First-principles data

compound; symmetry; case; method; result
SbO2IF8; P21/c; at 6 GPa; HSE06+D3(BJ); calculated lowest direct bandgap 4.964 eV
Cl₆CrCuRb₂; P3̄m1; 120° spin-spiral state; PBEsol; average distance from each atom to its closest neighbor 2.580 angstrom